DFT results

At the rev-vdW-DF2 level, As₄S₄Si₃Sn [P1, triclinic] (remark: doubtful: the cell and its end members may not have kept one structure) shows an energy of mixing ΔE_mix (reference states: SiAsS and SnAsS, both in space group P1̄) of 9.917 meV/atom.